- substrate-free HfO₂ film 3 cation layers thick, cut parallel to the (210) plane of the antipolar Pbca crystal, indexed on a 10.0 × 5.2 × 5.0 Å cell, bare: r2SCAN+rVV10 (remark: not checked against measurements; it may have no barrier to the lower form; only metastable) transverse surface stress (90° to the 5.04 Å cell axis, tensile > 0) 3.14 N/m, magnitude of the surface shear stress along the 5.04 Å cell edge 0.07 N/m